Formula  Case  Method  Remark  Formation energy at the electrode's Fermi level (against fcc Sr and fcc Al) [eV]
Sr on Al's site in a stack of amorphous Al2O3 between Mo(110) electrodes with 6.2 more O per nm²  2.4 Å from the electrode's outer plane at interface 1, at a site bonded to 5 O, 8.9×10¹³ per cm²  DFT-PBEsol  one site in one model; not checked against measurements  1.31